PBEsol on HSE06 geometries predicts that the (Mn_Ga–Cd_Ga) defect complex in wurtzite gallium(III) nitride (charge -1, spin 2, about Cs symmetry, nucleus: Ga with 4 N at 1.92 to 1.96 Å, 3.2 Å from the atom with the most spin, mean of 2 alike) has an e²qQ/h for ⁶⁹Ga of -4.24 MHz and an atomic spin population (Voronoi partitioning) of 0.016 electrons.